| Crystal | Space group | Method | Remark | E_mix (ref. TiRuAl2 and HfRuAl2, both F-43m) [meV per atom] |
|---|---|---|---|---|
| Hf2TiRu3Al6 | No. 44 | PBE0 | doubtful: it includes the strain energy of another functional's geometry | -1.932 |